formula, symmetry, system, functional, remark, result
ZrPd2O6, P-31m, -, r²SCAN-L, -, directional harmonic mean hole mass ⟨1/m_h*⟩⁻¹ 1.471 m_e
Cu2MgSe2, No. 166, -, MVS, -, directional harmonic mean hole mass ⟨1/m_h*⟩⁻¹ 0.618 m_e
Sn4ZrS10, No. 12, -, r²SCAN+D3(BJ)-ATM, -, directional harmonic mean hole mass ⟨1/m_h*⟩⁻¹ 0.886 m_e
InTlKF7, No. 38, -, vdW-DF2, doubtful, directional harmonic mean hole mass ⟨1/m_h*⟩⁻¹ 4.033 m_e
YAgSSe, R-3m, -, MS1, -, directional harmonic mean hole mass ⟨1/m_h*⟩⁻¹ 1.149 m_e
AlCrF6, No. 148, -, HLE16, doubtful, directional harmonic mean hole mass ⟨1/m_h*⟩⁻¹ 4.923 m_e
ReTe2 (rhenium ditelluride), No. 2, -, r²SCAN+D3(BJ), -, directional harmonic mean hole mass ⟨1/m_h*⟩⁻¹ 0.606 m_e
Al2SiS, No. 122, -, r²SCAN, -, directional harmonic mean hole mass ⟨1/m_h*⟩⁻¹ 0.597 m_e
TlNbOBr4, C2, "sheet, 2 layers", optB88-vdW, -, directional harmonic mean hole mass ⟨1/m_h*⟩⁻¹ 0.545 m_e
Al2GaIn2As5, No. 5, -, GGA-PBEsol, -, directional harmonic mean hole mass ⟨1/m_h*⟩⁻¹ 0.114 m_e; shear modulus (VRH average) 34.46 GPa; VRH Young's modulus 87.81 GPa; Voigt-Reuss-Hill Poisson ratio ν_VRH 0.274; empirical Vickers hardness estimate 5.204 GPa
Ag3Rb2CsAsP, No. 160, -, GGA-PBEsol, doubtful, directional harmonic mean hole mass ⟨1/m_h*⟩⁻¹ 0.602 m_e
K2Ir2TeSe3, Cm, -, GGA-PBEsol, doubtful, directional harmonic mean hole mass ⟨1/m_h*⟩⁻¹ 0.848 m_e
RuTaLiSi, No. 216, -, vdW-DF-cx, -, directional harmonic mean hole mass ⟨1/m_h*⟩⁻¹ 0.618 m_e
Ra2AsI, No. 166, -, HSE, doubtful, directional harmonic mean hole mass ⟨1/m_h*⟩⁻¹ 1.324 m_e
AgBC4P2N2, No. 35, -, PBEsol+D3(BJ), -, directional harmonic mean hole mass ⟨1/m_h*⟩⁻¹ 1.854 m_e
CsY2TlSe4, P-6m2, -, GGA-PBEsol, -, directional harmonic mean hole mass ⟨1/m_h*⟩⁻¹ 0.560 m_e; shear modulus (VRH average) 23.33 GPa; VRH Young's modulus 58.93 GPa; single-crystal elastic constant C11 69.08 GPa; single-crystal elastic constant C12 25.53 GPa
Al3Ga2NP4, Imm2, -, r²SCAN, -, directional harmonic mean hole mass ⟨1/m_h*⟩⁻¹ 0.410 m_e; formation energy referenced to the Imm2 phases of Ga5NP4 and Al5NP4 24.44 meV/atom
NbTa3Ag4O12, No. 229, -, GGA-PBEsol, -, directional harmonic mean hole mass ⟨1/m_h*⟩⁻¹ 1.655 m_e; shear modulus (VRH average) 89.35 GPa; VRH Young's modulus 235.9 GPa; highest Γ-point phonon frequency of the simulation cell 915.3 cm^-1; Voigt-Reuss-Hill Poisson ratio ν_VRH 0.320; longitudinal wave speed c_L in a polycrystal 6.311 km/s
Ir2SbAsS2, No. 4, -, r²SCAN, -, directional harmonic mean hole mass ⟨1/m_h*⟩⁻¹ 0.508 m_e; formation energy referenced to the P213 phases of IrSbS and IrAsS 33.55 meV/atom
Cs3F2Cl, P-3m1, -, r²SCAN+rVV10, doubtful, directional harmonic mean hole mass ⟨1/m_h*⟩⁻¹ 3.993 m_e
Bi2Ga2Pt4Zr3Hf, No. 5, -, HSE, -, directional harmonic mean hole mass ⟨1/m_h*⟩⁻¹ 0.405 m_e; formation energy referenced to the I-42d phases of Zr2Pt2GaBi and Hf2Pt2GaBi -0.378 meV/atom
Na4ZnMgSi2Se8, No. 38, -, LDA, doubtful, directional harmonic mean hole mass ⟨1/m_h*⟩⁻¹ 1.000 m_e
SnHfS4, No. 15, -, rVV10, -, directional harmonic mean hole mass ⟨1/m_h*⟩⁻¹ 0.581 m_e; shear modulus (VRH average) 19.92 GPa; VRH Young's modulus 50.42 GPa; Voigt-Reuss-Hill Poisson ratio ν_VRH 0.265
PbSr7O8, No. 225, -, r²SCAN+rVV10, -, directional harmonic mean hole mass ⟨1/m_h*⟩⁻¹ 0.865 m_e
V2InYO8, No. 119, -, r²SCAN, -, directional harmonic mean hole mass ⟨1/m_h*⟩⁻¹ 3.869 m_e
Pb3Mg2S3Se2, No. 160, -, rVV10, -, directional harmonic mean hole mass ⟨1/m_h*⟩⁻¹ 0.245 m_e
Na5LiO6, R32, -, GGA-PBEsol, -, directional harmonic mean hole mass ⟨1/m_h*⟩⁻¹ 2.905 m_e; highest Γ-point phonon frequency of the simulation cell 768.2 cm^-1
WSSe, No. 51, -, r²SCAN+D3(BJ), -, directional harmonic mean hole mass ⟨1/m_h*⟩⁻¹ 0.745 m_e
ordered AlAs0.5Sb0.5, No. 26, -, r²SCAN, -, directional harmonic mean hole mass ⟨1/m_h*⟩⁻¹ 0.284 m_e
Zn5SSe2Te2, No. 119, -, GGA-PBEsol, -, directional harmonic mean hole mass ⟨1/m_h*⟩⁻¹ 0.228 m_e; shear modulus (VRH average) 27.21 GPa; VRH Young's modulus 71.01 GPa; single-crystal elastic constant C11 105.5 GPa; single-crystal elastic constant C12 29.56 GPa
NbTaCd2O7, No. 8, -, GGA-PBEsol, doubtful, directional harmonic mean hole mass ⟨1/m_h*⟩⁻¹ 1.656 m_e
CdCu2SiS2Se2, No. 42, -, BEEF-vdW, -, directional harmonic mean hole mass ⟨1/m_h*⟩⁻¹ 0.440 m_e